Simulation summary

Calculations on CsSiCl3 [#160] with r2SCAN+rVV10 yield an atomic volume of 31.2 Å³/atom.
With r2SCAN, we obtain for Ba4Fe3SnO12 [Im-3] a formation energy of -2.25 eV/atom.
With r2SCAN+rVV10, we obtain for TaI3Br2 [#2] an atomic volume of 36.1 Å³/atom.
Calculations on Cs2Sn2S5 [#15] with r2SCAN+rVV10 yield a formation energy of -0.94 eV/atom.